formula & space group & method & result & experiment \\
\hline
Pb$_4$(CO$_3$)Br$_6$·H$_2$O & No. 11 & r2SCAN+rVV10 & theoretical density 6.52 g/cm³; decomposition energy (negative if stable) -2 meV/atom; cohesive energy per atom 3.86 eV per atom & - \\
FeGaNiO$_4$ & No. 74 & r2SCAN & theoretical density 5.79 g/cm³; decomposition energy (negative if stable) 14 meV/atom; cohesive energy per atom 5.07 eV per atom & - \\
Hf$_{16}$N$_{16}$Sc$_7$Sr & No. 69 & r2SCAN & theoretical density 10.06 g/cm³; decomposition energy (negative if stable) 185 meV/atom; cohesive energy per atom 6.73 eV per atom; electronic DOS g(E$_F$) 0.49 per eV per atom & - \\
Mg3Pd & P63/mmc & r2SCAN & theoretical density 3.84 g/cm³; decomposition energy (negative if stable) 26 meV/atom; cohesive energy per atom 2.70 eV per atom; electronic DOS g(E$_F$) 0.46 per eV per atom & - \\
KBiO2 & C2/c & r2SCAN & theoretical density 6.08 g/cm³; decomposition energy (negative if stable) -42 meV/atom; cohesive energy per atom 3.70 eV per atom & - \\
MgMnNiO$_4$ & No. 91 & r2SCAN+U & theoretical density 4.69 g/cm³; decomposition energy (negative if stable) -5 meV/atom & - \\
ordered Mg$_{0.8}$Zn$_{0.2}$O & No. 87 & r2SCAN & theoretical density 4.31 g/cm³; decomposition energy (negative if stable) 17 meV/atom; cohesive energy per atom 4.94 eV per atom & - \\
MnN$_2$O$_6$ & No. 205 & r2SCAN+rVV10 & theoretical density 2.73 g/cm³; decomposition energy (negative if stable) 115 meV/atom; cohesive energy per atom 4.08 eV per atom & MnN2O6 (orthorhombic): density 2.2 g/cm³ (298 K) \\
Sc4Mg & I4/mmm & r2SCAN+rVV10 & theoretical density 2.77 g/cm³; decomposition energy (negative if stable) 28 meV/atom; cohesive energy per atom 3.72 eV per atom; electronic DOS g(E$_F$) 0.64 per eV per atom & - \\
Ga$_2$Ta$_3$ & No. 127 & r2SCAN & theoretical density 13.80 g/cm³; decomposition energy (negative if stable) -41 meV/atom; cohesive energy per atom 6.27 eV per atom; electronic DOS g(E$_F$) 0.29 per eV per atom & - \\
Co$_5$Ru$_{11}$ & No. 123 & r2SCAN & theoretical density 11.52 g/cm³; decomposition energy (negative if stable) 240 meV/atom; cohesive energy per atom 5.57 eV per atom; electronic DOS g(E$_F$) 1.05 per eV per atom & - \\
PtSbSi & No. 61 & r2SCAN & theoretical density 9.79 g/cm³; decomposition energy (negative if stable) -23 meV/atom; cohesive energy per atom 4.82 eV per atom & - \\